Computed values

| Crystal | Case | Functional | Remark | Adsorption energy before reaction (negative if bound) [eV] | Reaction energy (from the separated reactants to the product) [eV] | Reaction energy (from the separated reactants to the product, at the best site found) [eV] |
|---|---|---|---|---|---|---|
| Si(100)-(2×1), with one F on each dimer atom | etch step (*O)(*Si)(*SiF)SiF + HF(g) → (*Si)(*SiF)SiF2···*OH (HF adding across the Si-O back bond; O inserted in one of its back bonds), 1.18 nm² cell | r2SCAN+rVV10 | not checked against measurements | -0.44 | 0.23 | -0.02 |